monoclinic VSn<sub>2</sub>S<sub>4</sub>Se<sub>2</sub> (C2/m, no. 12), two-dimensional crystal, layer number N = 1 by BEEF-vdW -> DOS within ~0.2 eV of E<sub>F</sub> 0.380 states/eV per atom, spin polarization around the Fermi energy 87.06 %, maximum local spin moment 1.075 μ_B
CaPtGa (P-6m2), (11-20) surface, 8.6 Å film by PBEsol -> DOS within ~0.2 eV of E<sub>F</sub> 0.571 states/eV per atom
BaIrNiCu (R3m) by PBEsol -> DOS within ~0.2 eV of E<sub>F</sub> 0.661 states/eV per atom, mean Fermi velocity ⟨v<sub>F</sub>⟩ 2.584 10⁵ m/s, modulus of rigidity (Hill average) 32.89 GPa, Young's modulus E in the Hill approximation 87.88 GPa, C11 224.3 GPa, C12 92.85 GPa
tetragonal FeCo<sub>8</sub> (I4/mmm, no. 139) by HSE06 -> DOS within ~0.2 eV of E<sub>F</sub> 0.269 states/eV per atom, spin polarization around the Fermi energy -29.22 %, maximum local spin moment 3.266 μ_B
tetragonal IrIn<sub>2</sub> (I4/mcm, no. 140), (101) facet, film 12.8 angstroms in thickness by LDA -> DOS within ~0.2 eV of E<sub>F</sub> 0.529 states/eV per atom
rhombohedral FeNi<sub>6</sub> (R-3, no. 148), (11-20) facet, film 9.8 angstroms in thickness by HSE06 -> DOS within ~0.2 eV of E<sub>F</sub> 0.267 states/eV per atom, spin polarization around the Fermi energy -12.73 %, maximum local spin moment 3.477 μ_B
cubic MgCu<sub>2</sub>In (Fm-3m, no. 225), (110) facet, film 6.6 angstroms in thickness by r2SCAN+SOC (remark: doubtful) -> DOS within ~0.2 eV of E<sub>F</sub> 0.397 states/eV per atom
trigonal ordered Ga<sub>0.5</sub>Al<sub>0.5</sub>As (P-3m1, no. 164), (11-20) facet, film 7.5 angstroms in thickness by PBEsol -> DOS within ~0.2 eV of E<sub>F</sub> 0.325 states/eV per atom
tetragonal Nb<sub>5</sub>SiAs<sub>2</sub> (I4/mcm, no. 140), (101) facet, film 11.4 angstroms in thickness by r2SCAN -> DOS within ~0.2 eV of E<sub>F</sub> 0.545 states/eV per atom
tetragonal RhNi<sub>3</sub> (I4/mmm, no. 139) by PBEsol+SOC -> DOS within ~0.2 eV of E<sub>F</sub> 1.459 states/eV per atom, maximum local spin moment 0.685 μ_B, largest absolute orbital contribution to an atom's magnetic moment 0.047 μ_B
SrCu, film, in (11-20) orientation,, t ≈ 8 Å, outermost Cu atoms replaced with Au by r2SCAN -> DOS within ~0.2 eV of E<sub>F</sub> 0.532 states/eV per atom
orthorhombic Ge<sub>9</sub>C (Imm2, no. 44), (100) facet, film 5.8 angstroms in thickness by vdW-DF2 -> DOS within ~0.2 eV of E<sub>F</sub> 0.369 states/eV per atom
tetragonal Ag<sub>3</sub>In (I4/mmm, no. 139), (100) facet, film 6.2 angstroms in thickness by v2-sregTM -> DOS within ~0.2 eV of E<sub>F</sub> 0.330 states/eV per atom
LaCo<sub>2</sub>Zn<sub>5</sub>, film, in (010) orientation,, ≈7-Å-thick layer, indices in the ordered crystal's lattice basis by vdW-DF-cx (remark: doubtful) -> DOS within ~0.2 eV of E<sub>F</sub> 0.596 states/eV per atom
tetragonal NiHfAs<sub>2</sub> (P4/nmm, no. 129), (100) facet, film 7.6 angstroms in thickness by LDA -> DOS within ~0.2 eV of E<sub>F</sub> 0.734 states/eV per atom
tetragonal FeCoPt<sub>2</sub> (I4/mmm, no. 139), (100) facet, film 3.8 angstroms in thickness by BEEF-vdW -> DOS within ~0.2 eV of E<sub>F</sub> 0.979 states/eV per atom, spin polarization around the Fermi energy -67.23 %, maximum local spin moment 3.112 μ_B